{"compound": "GaN (gallium nitride)", "system": "manganese incorporated on the gallium sublattice adjacent to phosphorus incorporated on the nitrogen sublattice (Mn_Ga–P_N), charge +2, spin 1, about C3v symmetry, nucleus: Ga with 4 N at 1.91 to 2.02 Å, 2.96 Å from the atom with the most spin, mean of 3 alike", "method": "hybrid DFT (HSE06)", "remark": "the isotropic part lacks core polarization", "smallest-magnitude principal value of the ⁶⁹Ga hyperfine tensor [MHz]": 27.6, "gallium-69 hyperfine parameter along the principal axis of second-strongest coupling [MHz]": 28.3, "⁶⁹Ga A-tensor eigenvalue of largest magnitude [MHz]": 35.5}